PBE0-D3(BJ) gives the gas-phase reaction Ti(vinyl)4 → TiH(vinyl)3 + C2H2 (remark: not checked against measurements) a ΔH(298 K) of reaction of 178.8 kJ/mol and a ΔS of reaction at T = 298 K and p = 1 bar of 89 J/(mol K).